## Os/Os(0001), single adatom at a B-type step
RPBE results
remark: the same calculation in r2SCAN+rVV10 missed its lab check on metal adatoms
adsorption energy at the step foot, relative to the free atom (negative = bound): -6.429 eV

## W monomer at an A step (square microfacet) on Ag(111)
RPBE results
remark: the same calculation in r2SCAN+rVV10 missed its lab check on metal adatoms; the adatom is metastable, as it's lower once it enters or rearranges the surface
adsorption energy at the step foot, relative to the free atom (negative = bound): -2.638 eV

## a single Mo adatom at an A step (with a square microfacet) of Pt(111)
r2SCAN+rVV10 results
remark: this method missed its lab check on metal adatoms; the adatom is metastable, as it's lower once it enters or rearranges the surface; functionals disagree on its spin; the slab's magnetism may be an artefact
adsorption energy at the step foot, relative to the free atom (negative = bound): -5.808 eV

## Bi monomer at an A step (square microfacet) on Ru(0001)
PBEsol results
remark: the same calculation in r2SCAN+rVV10 missed its lab check on metal adatoms
adsorption energy at the step foot, relative to the free atom (negative = bound): -5.517 eV

## Cr monomer at an A step (square microfacet) on Au(111)
r2SCAN+rVV10 results
remark: this method missed its lab check on metal adatoms
adsorption energy at the step foot, relative to the free atom (negative = bound): -3.293 eV

## one adsorbed bismuth atom at a step with a triangular microfacet (B type) on the (111) surface of copper
r2SCAN+rVV10 results
remark: this method missed its lab check on metal adatoms
adsorption energy at the step foot, relative to the free atom (negative = bound): -3.764 eV

## Ta monomer at an A step (square microfacet) on Ir(111)
RPBE results
remark: the same calculation in r2SCAN+rVV10 missed its lab check on metal adatoms
adsorption energy at the step foot, relative to the free atom (negative = bound): -8.905 eV

## isolated Al adatom at a close-packed step edge of Ta(110)
r2SCAN+rVV10 results
remark: this method missed its lab check on metal adatoms; the slab's magnetism may be an artefact
adsorption energy at the step foot, relative to the free atom (negative = bound): -4.792 eV

## Zn monomer at an A step (square microfacet) on Rh(111)
RPBE results
remark: the same calculation in r2SCAN+rVV10 missed its lab check on metal adatoms
adsorption energy at the step foot, relative to the free atom (negative = bound): -1.962 eV

## isolated Rh adatom at a close-packed step edge of Al(100)
r2SCAN+rVV10 results
remark: this method missed its lab check on metal adatoms; the adatom is metastable, as it's lower once it enters or rearranges the surface
adsorption energy at the step foot, relative to the free atom (negative = bound): -6.758 eV

## one adsorbed silver atom at a step with a triangular microfacet (B type) on the (0001) surface of titanium
RPBE results
remark: the same calculation in r2SCAN+rVV10 missed its lab check on metal adatoms
adsorption energy at the step foot, relative to the free atom (negative = bound): -2.603 eV

## a single Ta adatom at a B step (with a triangular microfacet) of Co(0001)
RPBE results
remark: the same calculation in r2SCAN+rVV10 missed its lab check on metal adatoms
adsorption energy at the step foot, relative to the free atom (negative = bound): -6.728 eV